Simulation summary

Compound  Space group  Case  Theory  Result
MgZn3Se3Te  R3m  -  r2SCAN+rVV10  calculated max. energy gap near E_F 1.189 eV; calculated gap between the highest occupied and lowest unoccupied levels 1.189 eV
(110) SrMg2Au surface  Cmcm  slab thickness = 12.3 Å  r2SCAN meta-GGA  average DOS within approximately ±0.2 eV of the Fermi level 0.698 states/eV per atom
(110) RuNi4Al5 surface  C2/m  slab thickness = 7.7 Å  WC  average DOS within approximately ±0.2 eV of the Fermi level 0.499 states/eV per atom
BaH2TeO2F4  Pmn21  -  SevenNet-0 (machine-learned potential)  Voigt–Reuss–Hill shear modulus 17.65 GPa; Young's modulus E in the Hill approximation 45.63 GPa; VRH Poisson's ratio 0.293; polycrystalline longitudinal sound velocity 3.697 km s⁻¹; transverse wave speed c_T in a polycrystalline solid 2.001 km s⁻¹; Debye temperature from elastic constants 275.0 K